{"formula": "initially bare Al(111), then modified (added Cl: 14.5 per nm²)", "case": "recoil ejection of Al2Cl6 from the surface, kick along the outward normal to the group Al2Cl6 as a whole, which has 1 Al-Cl bond to the surface and whose Al lies 1.21 Å below the highest atom, 0.83 nm² cell at 0 K, one trajectory after a recoil of 4.544 eV, the departing fragment being the kicked atoms with any ligands that hung on them, less any that have broken away", "xc": "r²SCAN molecular dynamics", "remark": "the fragment may still share charge with the slab where its flight was stopped", "force pulling the departing fragment back (at 268.88 fs) [eV/Å]": 0.97, "force pulling the departing fragment back (at 315.63 fs) [eV/Å]": -0.59, "force pulling the departing fragment back (at 366.27 fs) [eV/Å]": -0.77}
{"formula": "H-terminated Si(111) (one H per surface Si) after addition of 3.5 HF per nm²", "case": "recoil ejection of F from the surface, kick along the outward normal to the F atom, which has 1 F-Si bond to the surface and lies 0.28 Å below the highest atom, 1.15 nm² cell at 0 K, one trajectory after a recoil of 4.66 eV, the departing fragment being the kicked atoms with any ligands that hung on them, less any that have broken away", "xc": "r²SCAN molecular dynamics", "remark": "may be off, as the trajectory didn't conserve energy well", "force pulling the departing fragment back (at 435.51 fs) [eV/Å]": -0.91}
{"formula": "rearranged amorphous SiO2 with OH, then modified by adding 2.8 HF per nm²", "case": "recoil ejection of SiF2 from the surface, outward normal recoil of the entire SiF2 group, E = 20.83 eV (2 Si-O bonds to the substrate, Si depth 3.09 Å from the topmost atom), 1.45 nm² lateral cell, 0 K, 1 trajectory, ejected fragment = kicked atoms + ligands carried along − any that split off", "xc": "r²SCAN molecular dynamics", "remark": "a learned potential made the glass", "force pulling the departing fragment back (at 105.17 fs) [eV/Å]": -0.80}
{"formula": "a-HfO2 with each replaced O exchanged for 2 Cl, 0.8 per nm², starting from the bare surface", "case": "recoil ejection of Hf from the surface, kick along the outward normal to the Hf atom, which has 5 Hf-O and 1 Hf-Cl bonds to the surface and lies 1.50 Å below the highest atom, 1.19 nm² cell at 0 K, one trajectory after a recoil of 18.69 eV, the departing fragment being the kicked atoms with any ligands that hung on them, less any that have broken away", "xc": "r²SCAN molecular dynamics", "remark": "a learned potential made the glass", "force pulling the departing fragment back (at 13.25 fs) [eV/Å]": 5.65, "force pulling the departing fragment back (at 24.26 fs) [eV/Å]": 5.41, "force pulling the departing fragment back (at 38.77 fs) [eV/Å]": 4.55, "force pulling the departing fragment back (at 52.04 fs) [eV/Å]": 2.00, "force pulling the departing fragment back (at 68.91 fs) [eV/Å]": 5.47, "force pulling the departing fragment back (at 86.86 fs) [eV/Å]": 8.68}
{"formula": "fluorinated anatase TiO2(001), with 4.7 terminal F per nm²", "case": "recoil ejection of TiF from the surface, outward normal recoil of the entire TiF group, E = 15.42 eV (4 Ti-O bonds to the substrate, Ti depth 1.45 Å from the topmost atom), 1.28 nm² lateral cell, 0 K, 1 trajectory, ejected fragment = kicked atoms + ligands carried along − any that split off", "xc": "r²SCAN molecular dynamics", "force pulling the departing fragment back (at 8.05 fs) [eV/Å]": 4.56, "force pulling the departing fragment back (at 16.15 fs) [eV/Å]": 6.00, "force pulling the departing fragment back (at 26 fs) [eV/Å]": 6.85, "force pulling the departing fragment back (at 37.24 fs) [eV/Å]": 5.61, "force pulling the departing fragment back (at 53.52 fs) [eV/Å]": 4.14, "force pulling the departing fragment back (at 74.21 fs) [eV/Å]": -2.01}
{"formula": "a-InGaZnO4 with each replaced O exchanged for 2 F, 7.7 per nm², starting from the bare surface", "case": "recoil ejection of ZnF from the surface, kick along the outward normal to the group ZnF as a whole with ligands that it shared with its neighbours, which has 1 Zn-O, 3 Zn-F and 1 F-Ga bonds to the surface and whose Zn lies 1.01 Å below the highest atom, 1.16 nm² cell at 0 K, one trajectory after a recoil of 7.113 eV, the departing fragment being the kicked atoms with any ligands that hung on them, less any that have broken away", "xc": "r²SCAN molecular dynamics", "remark": "may be off, as the trajectory didn't conserve energy well; a learned potential made the glass", "force pulling the departing fragment back (at 14.32 fs) [eV/Å]": 2.67, "force pulling the departing fragment back (at 28.79 fs) [eV/Å]": 2.57, "force pulling the departing fragment back (at 44.3 fs) [eV/Å]": 2.47, "force pulling the departing fragment back (at 61.71 fs) [eV/Å]": 2.34, "force pulling the departing fragment back (at 85.71 fs) [eV/Å]": -0.01, "force pulling the departing fragment back (at 112.61 fs) [eV/Å]": 1.91}
{"formula": "initially bare monoclinic ZrO2(-111), then modified (O replaced by 2 Br: 6.8 per nm²)", "case": "recoil ejection of ZrBr3 from the surface, kick along the outward normal to the group ZrBr3 as a whole, which has 3 Zr-Br bonds to the surface and whose Zr lies 2.12 Å below the highest atom, 1.33 nm² cell at 0 K, one trajectory after a recoil of 2.348 eV, the departing fragment being the kicked atoms with any ligands that hung on them, less any that have broken away", "xc": "r²SCAN molecular dynamics", "remark": "may be off, as the trajectory didn't conserve energy well", "force pulling the departing fragment back (at 44.04 fs) [eV/Å]": 0.90, "force pulling the departing fragment back (at 95.04 fs) [eV/Å]": 0.91, "force pulling the departing fragment back (at 149.04 fs) [eV/Å]": 0.87, "force pulling the departing fragment back (at 218.04 fs) [eV/Å]": 0.67, "force pulling the departing fragment back (at 305.03 fs) [eV/Å]": 0.65, "force pulling the departing fragment back (at 416.03 fs) [eV/Å]": 0.25}